Formula	Case	Functional	Remark	Result
N at the O site near the SiO<sub>2</sub>-on-Al<sub>0.25</sub>Ga<sub>0.75</sub>N polar-face interfaces	2.5 Å from the N-face Al<sub>0.25</sub>Ga<sub>0.75</sub>N (000-1) interface (interface 2) into the amorphous SiO<sub>2</sub>, bonded to 2 Si	HSE06 hybrid DFT	one site in one model	net spin magnetic moment in charge state +1 0.00 Bohr magnetons; shortest bond distance from the N atom, to a neighbouring O, charge state +1 1.476 Å; IAO partial charge on N (charge state +1) -0.63 e
germanium vacancy close to the Ge(001)/GeO<sub>2</sub> interface	depth 8.4 Å in Ge (interface 2), site coordinated by 4 Ge	HSE06 hybrid DFT	one site in one model	net spin magnetic moment in charge state +1 1 Bohr magnetons; minimum Ge–Ge distance across the vacancy (q = +1) 3.55 Å; Hirshfeld spin moment of the Ge atom carrying the most spin, charge state +1 0.29 Bohr magnetons
an O vacancy with 2 N in place of 2 O beside it near the interface of amorphous HfO2 on amorphous SiO2	1.2 Å into the amorphous HfO2 from interface 1	HSE06 hybrid DFT	one site in one model	net spin magnetic moment in charge state -1 1 Bohr magnetons; Hirshfeld spin moment of the Hf atom carrying the most spin, charge state -1 0.31 Bohr magnetons
near-interfacial V_O defect with one S atom added, a-SiO<sub>2</sub> on a-InGaZnO<sub>4</sub>	3.3 angstroms inside the InGaZnO<sub>4</sub> (amorphous) from interface 1	HSE06 hybrid DFT	one site in one model; the passivant doesn't stay bonded at the defect	net spin magnetic moment in charge state +6 0.00 Bohr magnetons; shortest bond distance from the S atom, to a neighbouring O, charge state +6 1.507 Å; IAO partial charge on S (charge state +6) 1.71 e
an O vacancy near the interface of Al2O3 on Al0.25Ga0.75N(0001)	3.1 Å into the amorphous Al2O3 from interface 1, the Ga face, (0001), of Al0.25Ga0.75N against Al2O3, at a site bonded to 3 Al	HSE06 hybrid DFT	one site in one model	net spin magnetic moment in charge state +2 0.00 Bohr magnetons; minimum Al–Al distance across the vacancy (q = +2) 3.95 Å
an O vacancy near the interface of amorphous Y2O3 on amorphous SiO2	0.7 Å into the amorphous Y2O3 from interface 1, at a site bonded to 1 Si + 3 Y	HSE06 hybrid DFT	one site in one model	net spin magnetic moment in charge state +2 0.00 Bohr magnetons; minimum Y–Y distance across the vacancy (q = +2) 3.56 Å
interstitial H near the interface of amorphous SiO2 on β-Ga2O3(010)	0.0 Å into the β-Ga2O3 from interface 2, bonded to 1 O at charge +1, bonded to 1 Ga at charge -1	HSE06 hybrid DFT	one site in one model	net spin magnetic moment in charge state +1 0.00 Bohr magnetons; shortest bond distance from the H atom, to a neighbouring O, charge state +1 1.009 Å; IAO partial charge on H (charge state +1) 0.39 e
near-interface Ga vacancy, SiO<sub>2</sub> on the polar faces of GaN	3.9 Å into GaN from interface 2, N-polarity (000-1) face of GaN touching SiO<sub>2</sub>, 4 bonds to N	HSE06 hybrid DFT	one site in one model; the defect moves or rebonds away from this site	net spin magnetic moment in charge state +4 1 Bohr magnetons; minimum N–N distance across the vacancy (q = +4) 1.26 Å; Hirshfeld spin moment of the N atom carrying the most spin, charge state +4 0.76 Bohr magnetons
near-interface In vacancy at Al<sub>2</sub>O<sub>3</sub> on In-terminated InP(001)	9.4 Å into the InP from interface 2, the lower cation-terminated (001) face of InP against Al2O3, at a site bonded to 4 P	HSE06 hybrid DFT	one site in one model	net spin magnetic moment in charge state -3 0.00 Bohr magnetons; minimum P–P distance across the vacancy (q = -3) 3.67 Å
interstitial O defect in the near-interface region of an amorphous Al<sub>2</sub>O<sub>3</sub>/monolayer MoS<sub>2</sub> stack	0.2 Å into the monolayer MoS2 from interface 1, bonded to 1 S at charge 0, bonded to 1 Al + 1 S at charge -2	HSE06+D3(BJ)	one site in one model	net spin magnetic moment in charge state -2 0.00 Bohr magnetons; shortest bond distance from the O atom, to a neighbouring S, charge state -2 1.535 Å; IAO partial charge on O (charge state -2) -0.83 e
one C atom on free-standing monolayer 1H-WSe<sub>2</sub> with two Se vacancies, one in each face and as close as they can be	activated complex for permeation	r2SCAN+rVV10	bonds of the sheet break open	total m<sub>spin</sub> 0.00 Bohr magnetons
substitutional Mg replacing the dangling-bond Al of the N3 back-bonded site near a Si<sub>3</sub>N<sub>4</sub>–polar Al<sub>0.25</sub>Ga<sub>0.75</sub>N interface	Al<sub>0.25</sub>Ga<sub>0.75</sub>N side of interface 1 with Si<sub>3</sub>N<sub>4</sub> (Al<sub>0.25</sub>Ga<sub>0.75</sub>N(0001), metal polarity), distance 0.7 Å	HSE06 hybrid DFT	one site in one model	net spin magnetic moment in charge state -2 0.00 Bohr magnetons; shortest bond distance from the Mg atom, to a neighbouring N, charge state -2 2.022 Å; IAO partial charge on Mg (charge state -2) 1.54 e
an O vacancy with added F near the interface of amorphous Al2O3 on amorphous SiO2	1.7 Å into the amorphous SiO2 from interface 1	HSE06 hybrid DFT	one site in one model	net spin magnetic moment in charge state +1 0.00 Bohr magnetons; shortest bond distance from the F atom, to a neighbouring Si, charge state +1 1.568 Å; IAO partial charge on F (charge state +1) -0.52 e
h-BN monolayer (free-standing) with a divacancy, plus one He atom	in the physisorbed state	r2SCAN+rVV10	-	total m<sub>spin</sub> 0.00 Bohr magnetons
substitutional nitrogen (N_O) with additional hydrogen near the a-Al<sub>2</sub>O<sub>3</sub>/a-In<sub>3</sub>GaZn<sub>2</sub>O<sub>8</sub> heterointerface	0.1 angstroms inside the In<sub>3</sub>GaZn<sub>2</sub>O<sub>8</sub> (amorphous) from interface 1	HSE06 hybrid DFT	one site in one model; the passivant doesn't stay bonded at the defect	net spin magnetic moment in charge state +3 1 Bohr magnetons; Hirshfeld spin moment of the N atom carrying the most spin, charge state +3 0.62 Bohr magnetons
interstitial O near the interface of amorphous HfO2 on amorphous InGaZnO4	0.8 Å into the amorphous HfO2 from interface 2, bonded to 1 Hf + 1 In + 1 O at charge 0, bonded to 3 Hf + 1 In at charge -2	HSE06 hybrid DFT	one site in one model	net spin magnetic moment in charge state 0 0.00 Bohr magnetons; shortest interatomic distance from the O atom to a bonded neighbor, O, charge state 0 1.446 Å; IAO partial charge on O (charge state 0) -0.42 e